Within DFT-PBEsol, CaGa2Se2Te2 in C2 is found to have a transverse speed of sound in a polycrystal of 1.384 km/s and an elastic Debye temperature of 149.6 K.
Within PET-OMat-S (machine-learned potential), Co2FeNiZr8 in P422 is found to have a transverse speed of sound in a polycrystal of 1.558 km/s and an elastic Debye temperature of 198.9 K.
Within MACE-MPA-0 (machine-learned potential), AlCo6Hf3In2 in Immm is found to have a transverse speed of sound in a polycrystal of 2.704 km/s and an elastic Debye temperature of 368.1 K.
Within HSE12s+SOC, Al2Cs2P2S in C2/m is found to have a transverse speed of sound in a polycrystal of 2.399 km/s and an elastic Debye temperature of 260.6 K.